Calculated properties

We ran r²SCAN+U+rVV10 on tetragonal NiSb2O4 in P4_2/mbc, No. 135 and found that its maximum local moment m_max is 1.70 Bohr magnetons, its magnetization is 0.00 T and its energy of the lowest non-ferromagnetic order relative to the ferromagnetic state is -7 meV per magnetic atom.
When Fe2Zn3 in I4/mmm is calculated with r²SCAN+rVV10, the maximum local moment m_max is 2.75 Bohr magnetons, the magnetization is 0.94 T, the magnitude of the spin polarization at the Fermi level is 26 % and the energy of the lowest non-ferromagnetic order relative to the ferromagnetic state is 8 meV per magnetic atom.
We ran r²SCAN+U on Ti2VO6 in P42/mnm and found that its maximum local moment m_max is 0.81 Bohr magnetons, its magnetization is 0.00 T and its energy of the lowest non-ferromagnetic order relative to the ferromagnetic state is -2 meV per magnetic atom.
We ran DFT (PBEsol) on tetragonal PrPd2O4 in I4_1/a, No. 88 (remark: 4f moments left out; the magnetic order is undecided) and found that its maximum local moment m_max is 0.07 Bohr magnetons, its magnetization is 0.04 T, its magnitude of the spin polarization at the Fermi level is 13 % and its energy of the lowest non-ferromagnetic order relative to the ferromagnetic state is 1 meV per magnetic atom.
We ran DFT (r2SCAN) on orthorhombic MnFe5 in Amm2, No. 38 and found that its maximum local moment m_max is 3.54 Bohr magnetons, its magnetization is 2.73 T, its magnitude of the spin polarization at the Fermi level is 61 % and its energy of the lowest non-ferromagnetic order relative to the ferromagnetic state is 25 meV per magnetic atom.
We ran r²SCAN+U+rVV10 on trigonal HfVCl6 in P-31c, No. 163 (remark: the magnetic order is undecided) and found that its maximum local moment m_max is 2.46 Bohr magnetons, its magnetization is 0.00 T and its energy of the lowest non-ferromagnetic order relative to the ferromagnetic state is 0.0 meV per magnetic atom.
When monoclinic Ba2SrY2Cu2PtO10 in C2/m, No. 12 is calculated with r²SCAN+U, the maximum local moment m_max is 0.64 Bohr magnetons, the magnetization is 0.00 T and the energy of the lowest non-ferromagnetic order relative to the ferromagnetic state is -3 meV per magnetic atom.
When tetragonal Co5SiB2 in I4/mcm, No. 140 is calculated with DFT (PBEsol) (remark: the magnetic order is undecided), the maximum local moment m_max is 0.78 Bohr magnetons, the magnetization is 0.00 T, the magnitude of the spin polarization at the Fermi level is 0.00 % and the energy of the lowest non-ferromagnetic order relative to the ferromagnetic state is -2 meV per magnetic atom.
We ran r²SCAN+rVV10 on tetragonal ScMg2Sn in I4/mmm, No. 139 and found that its maximum local moment m_max is 0.28 Bohr magnetons, its magnetization is 0.09 T and its magnitude of the spin polarization at the Fermi level is 30 %.
We ran r²SCAN+U+rVV10 on Gd2MoO6 in C2/c (remark: the magnetic order is undecided) and found that its maximum local moment m_max is 6.84 Bohr magnetons, its magnetization is 0.00 T and its energy of the lowest non-ferromagnetic order relative to the ferromagnetic state is -2 meV per magnetic atom.
When tetragonal La2Mn3FeSi4 in P-4m2, No. 115 is calculated with DFT (r2SCAN), the maximum local moment m_max is 3.61 Bohr magnetons, the magnetization is 0.18 T, the magnitude of the spin polarization at the Fermi level is 4 % and the energy of the lowest non-ferromagnetic order relative to the ferromagnetic state is -105 meV per magnetic atom.
When monoclinic SrVSe3 in P2_1, No. 4 is calculated with DFT (r2SCAN), the maximum local moment m_max is 1.11 Bohr magnetons, the magnetization is 0.09 T and the energy of the lowest non-ferromagnetic order relative to the ferromagnetic state is 3 meV per magnetic atom.